Computed values

1. vacancy on the Si site near the SiO<sub>2</sub>-on-4H-SiC(1-100) interface, 3.8 Å inside the 4H-SiC as measured from interface 2, site with 4 bonds to C: HSE06 (remark: one site in one model; this method missed its lab check) vertical (-2 → -3) level relative to the valence band maximum of 4H-SiC 3.23 eV, structural relaxation energy after vertical charging, q = -2 to q = -3 0.36 eV, vertical (-3 → -2) level relative to the valence band maximum of 4H-SiC 2.51 eV, structural relaxation energy after vertical charging, q = -3 to q = -2 0.36 eV, 1D configuration coordinate offset ΔQ, charge states -2/-3 0.8 amu^½ Å